Simulation summary

RhSbTe (space group P21/c) by HSE06 -> calculated band gap 0.00 eV